Calculated properties

r2SCAN meta-GGA predicts that a Zn atom (bonded to 4 O; 3.35 Å from the defect) at interstitial H (charge -1; as H on metal; nearest metals In at 1.7 Å, In at 2.4 Å, In at 3.1 Å, Zn at 3.3 Å and Zn at 3.6 Å) in non-crystalline In–Ga–Zn oxide with [In]:[Ga]:[Zn] = 4:2:3 (remark: such values missed their lab check; a learned potential made the glass; usually not the lowest form at this charge) has a ⁶⁷Zn quadrupole coupling constant (C_Q) of 22.4 MHz and a quadrupolar asymmetry of 0.45.
r2SCAN meta-GGA gives a Zn atom (bonded to 4 O at 1.91 to 2.04 Å) in amorphous InGaZnO4 of low density (5.24 g/cm³) (defect-free, quenched sample 5) (remark: such values missed their lab check; a learned potential made the glass) a ⁶⁷Zn quadrupole coupling constant (C_Q) of 25.0 MHz and a quadrupolar asymmetry of 0.49.
r2SCAN with semicore states predicts that a Zn atom (bonded to 4 O at 1.96 to 2.02 Å) in non-crystalline In–Ga–Zn oxide with [In]:[Ga]:[Zn] = 3:1:2 (no defects, quench #5) (remark: such values missed their lab check; a learned potential made the glass) has a ⁶⁷Zn quadrupole coupling constant (C_Q) of 33.4 MHz.
HSE06 on r2SCAN geometries gives a Zn atom (bonded to 5 O; 3.69 Å from the defect) at an O vacancy holding one H (charge +1; as H on metal; the missing O was bonded to 2 In and 1 Zn; nearest metals In at 1.8 Å, Zn at 1.9 Å, In at 2.1 Å, In at 3.3 Å and Zn at 3.4 Å) in non-crystalline In–Ga–Zn oxide with [In]:[Ga]:[Zn] = 3:1:1 (remark: such values missed their lab check; a learned potential made the glass; includes a lasting rearrangement of the glass; the sign means little, as η is near 1) a ⁶⁷Zn quadrupole coupling constant (C_Q) of -13.5 MHz.
r2SCAN meta-GGA gives a Zn atom (bonded to 5 O; 3.01 Å from the defect) at an O vacancy (charge 0; the missing O was bonded to 2 Ga and 1 Zn; nearest metals Ga at 1.4 Å, Ga at 1.7 Å, Zn at 2.0 Å, Zn at 3.0 Å and In at 3.2 Å) in non-crystalline In–Ga–Zn oxide with [In]:[Ga]:[Zn] = 2:1:2 (remark: such values missed their lab check; a learned potential made the glass) a ⁶⁷Zn quadrupole coupling constant (C_Q) of -11.4 MHz and a quadrupolar asymmetry of 0.60.
LAK on r2SCAN geometries predicts that a Zn atom (bonded to 4 O at 1.94 to 2.03 Å) in non-crystalline In–Ga–Zn oxide with [In]:[Ga]:[Zn] = 1:1:4 (no defects, quench #2) (remark: such values missed their lab check; a learned potential made the glass) has a ⁶⁷Zn quadrupole coupling constant (C_Q) of 25.2 MHz.
r2SCAN meta-GGA gives a Zn atom (bonded to 4 O; 3.68 Å from the defect) at an O vacancy holding one H (charge -1; as H on metal; the missing O was bonded to 1 In and 3 Zn; nearest metals Zn at 1.8 Å, Zn at 2.1 Å, In at 2.2 Å, Zn at 2.4 Å and Zn at 3.3 Å) in indium zinc oxide (amorphous, 1 In per 1 Zn) (remark: such values missed their lab check; a learned potential made the glass; it may ionize in a larger cell; metals trap two of the electrons, and in HSE06 such forms are almost never as stable as charge +1) a ⁶⁷Zn quadrupole coupling constant (C_Q) of -14.2 MHz and a quadrupolar asymmetry of 0.64.
HSE06 on r2SCAN geometries predicts that a Zn atom (bonded to 4 O; 2.49 Å from the defect) at an O vacancy holding two H (charge 0; as two H on metals; the missing O was bonded to 1 In, 1 Ga and 2 Zn; nearest metals Ga at 1.8 Å, Zn at 1.8 Å, Zn at 2.5 Å, In at 2.9 Å and Zn at 3.5 Å) in non-crystalline In–Ga–Zn oxide with [In]:[Ga]:[Zn] = 1:3:6 (remark: such values missed their lab check; a learned potential made the glass; includes a lasting rearrangement of the glass) has a ⁶⁷Zn quadrupole coupling constant (C_Q) of -18.8 MHz.
r2SCAN meta-GGA predicts that a Zn atom (bonded to 4 O; to 5 O without the defect; 3.64 Å from the defect) at interstitial H (charge -1; as H on metal; nearest metals Zn at 1.6 Å, Zn at 1.7 Å, In at 2.7 Å, In at 3.4 Å and Ga at 3.6 Å) in non-crystalline In–Ga–Zn oxide with [In]:[Ga]:[Zn] = 5:1:6 (remark: such values missed their lab check; a learned potential made the glass; usually not the lowest form at this charge; includes a lasting rearrangement of the glass) has a ⁶⁷Zn quadrupole coupling constant (C_Q) of -24.8 MHz and a quadrupolar asymmetry of 0.89.
r2SCAN meta-GGA predicts that a Zn atom (bonded to 5 O; 3.84 Å from the defect) at an O vacancy (charge 0; the missing O was bonded to 3 In; nearest metals In at 2.0 Å, Zn at 2.2 Å, In at 2.4 Å, In at 2.5 Å and In at 2.9 Å) in non-crystalline In–Ga–Zn oxide with [In]:[Ga]:[Zn] = 5:1:3 (remark: such values missed their lab check; a learned potential made the glass; the structure isn't a minimum in HSE06; it may ionize in a larger cell) has a ⁶⁷Zn quadrupole coupling constant (C_Q) of 14.1 MHz and a quadrupolar asymmetry of 0.46.
LAK on r2SCAN geometries predicts that a Zn atom (bonded to 4 O; 3.86 Å from the defect) at interstitial H (charge -1; as H on metal; nearest metals Ga at 1.6 Å, Ga at 2.1 Å, Ga at 2.9 Å, Zn at 3.1 Å and Zn at 3.2 Å) in gallium zinc oxide (amorphous, 2 Ga per 1 Zn) (remark: such values missed their lab check; a learned potential made the glass; usually not the lowest form at this charge; includes a lasting rearrangement of the glass) has a ⁶⁷Zn quadrupole coupling constant (C_Q) of -31.4 MHz.
r2SCAN meta-GGA predicts that a Zn atom (bonded to 5 O at 1.93 to 2.30 Å) in indium zinc oxide (amorphous, 2 In per 1 Zn) (no defects, quench #1) (remark: such values missed their lab check; a learned potential made the glass) has a ⁶⁷Zn quadrupole coupling constant (C_Q) of 23.8 MHz and a quadrupolar asymmetry of 0.86.
HSE06 on r2SCAN geometries gives a Zn atom (bonded to 4 O at 1.93 to 2.04 Å) in non-crystalline In–Ga–Zn oxide with [In]:[Ga]:[Zn] = 1:1:2 (no defects, quench #6) (remark: such values missed their lab check; a learned potential made the glass) a ⁶⁷Zn quadrupole coupling constant (C_Q) of 14.5 MHz.
LAK on r2SCAN geometries predicts that a Zn atom (bonded to 4 O; 3.54 Å from the defect) at interstitial H (charge -1; as H on metal; nearest metals Ga at 1.5 Å, Zn at 2.2 Å, Zn at 2.3 Å, Zn at 2.9 Å and Zn at 3.4 Å) in gallium zinc oxide (amorphous, 1 Ga per 2 Zn) (remark: such values missed their lab check; a learned potential made the glass; usually not the lowest form at this charge) has a ⁶⁷Zn quadrupole coupling constant (C_Q) of 22.6 MHz.
r2SCAN meta-GGA predicts that a Zn atom (bonded to 3 O; 3.61 Å from the defect) at an O vacancy (charge +2; the missing O was bonded to 2 In and 2 Zn; nearest metals In at 2.0 Å, Zn at 2.4 Å, In at 2.7 Å, Zn at 2.8 Å and In at 3.4 Å) in amorphous In-Ga-Zn oxide (In:Ga:Zn = 4:1:1) (remark: such values missed their lab check; a learned potential made the glass; includes a lasting rearrangement of the glass) has a ⁶⁷Zn quadrupole coupling constant (C_Q) of 55.6 MHz and a quadrupolar asymmetry of 0.22.
HSE06 on r2SCAN geometries predicts that a Zn atom (bonded to 4 O at 1.88 to 2.17 Å) in amorphous In-Ga-Zn oxide (In:Ga:Zn = 1:2:1) (defect-free, quenched sample 1) (remark: such values missed their lab check; a learned potential made the glass) has a ⁶⁷Zn quadrupole coupling constant (C_Q) of 25.3 MHz.
r2SCAN meta-GGA predicts that a Zn atom (bonded to 4 O; 3.10 Å from the defect) at an O vacancy holding one H (charge -1; as H on metal; the missing O was bonded to 2 In and 2 Zn; nearest metals Zn at 1.8 Å, In at 2.0 Å, In at 2.3 Å, Zn at 2.4 Å and Zn at 3.3 Å) in amorphous In-Zn oxide (In:Zn = 1:3) (remark: such values missed their lab check; a learned potential made the glass; it may ionize in a larger cell; metals trap two of the electrons, and in HSE06 such forms are almost never as stable as charge +1) has a ⁶⁷Zn quadrupole coupling constant (C_Q) of 17.3 MHz and a quadrupolar asymmetry of 0.73.
LAK on r2SCAN geometries predicts that a Zn atom (bonded to 4 O; 2.60 Å from the defect) at interstitial H (charge -1; as a hydroxyl; nearest metals Zn at 2.5 Å, Zn at 2.5 Å, Zn at 2.6 Å, Zn at 2.6 Å and Zn at 3.1 Å) in gallium zinc oxide (amorphous, 1 Ga per 5 Zn) (remark: such values missed their lab check; a learned potential made the glass; metals trap two of the electrons, and in HSE06 such forms are almost never as stable as charge +1; includes a lasting rearrangement of the glass) has a ⁶⁷Zn quadrupole coupling constant (C_Q) of 29.0 MHz.
HSE06 on r2SCAN geometries gives a Zn atom (bonded to 4 O; 2.56 Å from the defect) at interstitial H (charge -1; as a hydroxyl; nearest metals Zn at 2.6 Å, Ga at 2.6 Å, Ga at 2.7 Å, In at 3.3 Å and In at 3.3 Å) in non-crystalline In–Ga–Zn oxide with [In]:[Ga]:[Zn] = 1:3:2 (remark: such values missed their lab check; a learned potential made the glass; metals trap two of the electrons, and in HSE06 such forms are almost never as stable as charge +1) a ⁶⁷Zn quadrupole coupling constant (C_Q) of -22.0 MHz.
LAK on r2SCAN geometries predicts that a Zn atom (neighbours O at 1.95, 2.00 and 2.01 Å; H at 1.65 Å; nearest metal Zn at 3.02 Å; 1.65 Å from the defect) at an O vacancy holding one H (charge -1; as H on metal; the missing O was bonded to 1 In, 1 Ga and 2 Zn; nearest metals In at 1.8 Å, Zn at 2.0 Å, Zn at 2.3 Å, Ga at 2.7 Å and Ga at 3.5 Å) in amorphous In-Ga-Zn oxide (In:Ga:Zn = 2:1:1) (remark: such values missed their lab check; a learned potential made the glass; it may ionize in a larger cell; metals trap two of the electrons, and in HSE06 such forms are almost never as stable as charge +1) has a ⁶⁷Zn quadrupole coupling constant (C_Q) of 19.9 MHz and a quadrupolar asymmetry of 0.66.
HSE06 on r2SCAN geometries predicts that a Zn atom (bonded to 4 O; 2.14 Å from the defect) at an O vacancy (charge 0; the missing O was bonded to 2 In, 1 Ga and 1 Zn; nearest metals Ga at 1.6 Å, In at 1.7 Å, Zn at 2.1 Å, In at 2.5 Å and In at 3.5 Å) in non-crystalline In–Ga–Zn oxide with [In]:[Ga]:[Zn] = 2:3:1 (remark: such values missed their lab check; a learned potential made the glass) has a ⁶⁷Zn quadrupole coupling constant (C_Q) of 32.2 MHz.
LAK on r2SCAN geometries predicts that a Zn atom (bonded to 4 O at 1.89 to 2.04 Å) in indium zinc oxide (amorphous, 1 In per 5 Zn) (no defects, quench #2) (remark: such values missed their lab check; a learned potential made the glass) has a ⁶⁷Zn quadrupole coupling constant (C_Q) of -20.5 MHz.